[r²SCAN+rVV10] LiScBi (P4/nmm) (remark: the magnetic order is undecided): magnetic moment per atom = 0.31 μB per atom
[PBEsol] Rh₄Ir₂AsP₂ (I4mm): ΔHf = -0.55 eV/atom